crystal, space group, case, theory, remark, result
Pb3MgSe2Te2, No. 160, "Sb substituting for Se (Sb_Se) (next to 3 Mg and 3 Pb), 1-in-8 replacement", EV93, "doubtful: the moment doesn't fit the electron count, so bands are partly filled on this k-mesh", calculated maximum gap around the Fermi energy 0.735 eV; calculated HOMO-LUMO gap 0.000 eV
pyrite-type GeN2, Pa-3, "F substituting for N, 6.25% F", HSE06, -, calculated maximum gap around the Fermi energy 3.554 eV; calculated HOMO-LUMO gap 3.554 eV
Sb4Se3Te3, -, "neutral Sb vacancy (site 1 of 4) in a sheet, 20-atom cell", PBEsol, -, calculated maximum gap around the Fermi energy 0.389 eV; calculated HOMO-LUMO gap 0.000 eV
GaIn3Mg2O8, No. 166, "Pb substituting for In (Pb_In), 1-in-12 replacement", CAM-B3LYP, doubtful, calculated maximum gap around the Fermi energy 3.451 eV